First-principles data

Ti4RuIrSi4 (C2/m)
functional: r2SCAN
average distance between Ir and its 4 nearest neighbours: 2.355 Å
average distance between Ru and its 4 nearest neighbours: 2.336 Å